YMg2Al5 (I4/mmm, tetragonal)
functional: r²SCAN
mean Bader charge on yttrium atoms: 1.29 e
mean Bader charge on magnesium atoms: 1.50 e
mean Bader charge on aluminum atoms: -0.86 e

HfTaTc2 (Fm-3m)
functional: r²SCAN
mean Bader charge on hafnium atoms: 1.42 e
mean Bader charge on tantalum atoms: 0.92 e
mean Bader charge on technetium atoms: -1.17 e

ScFeGe (P4/nmm)
functional: r²SCAN
mean Bader charge on scandium atoms: 1.52 e
mean Bader charge on iron atoms: 0.05 e
mean Bader charge on germanium atoms: -1.57 e

PdCuSn2 (P-3m1, trigonal)
functional: r²SCAN
mean Bader charge on palladium atoms: -0.71 e
mean Bader charge on copper atoms: -0.21 e
mean Bader charge on tin atoms: 0.46 e

In2NpO6 (P42/mnm, tetragonal)
functional: r2SCAN+U
mean Bader charge on indium atoms: 2.04 e
mean Bader charge on neptunium atoms: 2.89 e
mean Bader charge on oxygen atoms: -1.16 e

MgIrNbO6 (P42nm, tetragonal)
functional: r²SCAN
mean Bader charge on magnesium atoms: 1.77 e
mean Bader charge on iridium atoms: 2.13 e
mean Bader charge on niobium atoms: 2.89 e
mean Bader charge on oxygen atoms: -1.13 e

PbNi2F9 (C2, monoclinic)
functional: r2SCAN+U
mean Bader charge on lead atoms: 2.51 e
mean Bader charge on nickel atoms: 1.67 e
mean Bader charge on fluorine atoms: -0.65 e

HfTi2Te4 (C2/m, monoclinic)
functional: r2SCAN+rVV10
mean Bader charge on hafnium atoms: 1.53 e
mean Bader charge on titanium atoms: 1.32 e
mean Bader charge on tellurium atoms: -1.04 e

Pt7Cu3 (C2/m, monoclinic)
functional: r²SCAN
mean Bader charge on platinum atoms: -0.20 e
mean Bader charge on copper atoms: 0.46 e

V5WMo2 (Pbam)
functional: r²SCAN
mean Bader charge on vanadium atoms: 0.53 e
mean Bader charge on tungsten atoms: -1.11 e
mean Bader charge on molybdenum atoms: -0.76 e

Ti5ZnAl3 (P63/mcm, hexagonal)
functional: r²SCAN
mean Bader charge on titanium atoms: 0.83 e
mean Bader charge on zinc atoms: -0.67 e
mean Bader charge on aluminum atoms: -1.16 e

Fe2OCl2 (Fddd, orthorhombic)
functional: r2SCAN+U
mean Bader charge on iron atoms: 1.40 e
mean Bader charge on oxygen atoms: -1.36 e
mean Bader charge on chlorine atoms: -0.72 e

CeCoPa2O8 (P2/m, monoclinic)
functional: r2SCAN+U
mean Bader charge on cerium atoms: 2.43 e
mean Bader charge on cobalt atoms: 1.45 e
mean Bader charge on protactinium atoms: 2.98 e
mean Bader charge on oxygen atoms: -1.23 e

Na2NiSe2 (Cmc21, orthorhombic)
functional: r²SCAN
mean Bader charge on sodium atoms: 0.85 e
mean Bader charge on nickel atoms: 0.26 e
mean Bader charge on selenium atoms: -0.98 e

CuCo5S8 (F-43m)
functional: r²SCAN
mean Bader charge on copper atoms: 0.59 e
mean Bader charge on cobalt atoms: 0.80 e
mean Bader charge on sulfur atoms: -0.58 e

Zr8C4ON3 (R-3m, rhombohedral)
functional: r²SCAN
mean Bader charge on zirconium atoms: 1.99 e
mean Bader charge on carbon atoms: -2.17 e
mean Bader charge on oxygen atoms: -1.50 e
mean Bader charge on nitrogen atoms: -1.92 e

Ti13Ir8Al9 (R3m, rhombohedral)
functional: r²SCAN
mean Bader charge on titanium atoms: 1.31 e
mean Bader charge on iridium atoms: -3.95 e
mean Bader charge on aluminum atoms: 1.62 e

CuAg2Zn5 (I4/mmm, tetragonal)
functional: r²SCAN
mean Bader charge on copper atoms: -0.23 e
mean Bader charge on silver atoms: -0.23 e
mean Bader charge on zinc atoms: 0.14 e

BaLa2TiN4 (Cmcm, orthorhombic)
functional: r²SCAN
mean Bader charge on barium atoms: 1.40 e
mean Bader charge on lanthanum atoms: 1.84 e
mean Bader charge on titanium atoms: 1.88 e
mean Bader charge on nitrogen atoms: -1.74 e

Ga(NH3)F3 (Aem2)
functional: r2SCAN+rVV10
mean Bader charge on gallium atoms: 2.15 e
mean Bader charge on nitrogen atoms: -1.23 e
mean Bader charge on hydrogen atoms: 0.47 e
mean Bader charge on fluorine atoms: -0.78 e

KPt3AlO8 (Cm)
functional: r²SCAN
mean Bader charge on potassium atoms: 0.88 e
mean Bader charge on platinum atoms: 1.63 e
mean Bader charge on aluminum atoms: 2.58 e
mean Bader charge on oxygen atoms: -1.04 e

NbRhAs (Pnma, orthorhombic)
functional: r²SCAN
mean Bader charge on niobium atoms: 1.20 e
mean Bader charge on rhodium atoms: -0.57 e
mean Bader charge on arsenic atoms: -0.64 e

Hg2Mo5O16 (P2/c, monoclinic)
functional: r²SCAN
mean Bader charge on mercury atoms: 0.75 e
mean Bader charge on molybdenum atoms: 2.79 e
mean Bader charge on oxygen atoms: -0.97 e

Hf2Co (Pnma)
functional: r²SCAN
mean Bader charge on hafnium atoms: 1.13 e
mean Bader charge on cobalt atoms: -2.25 e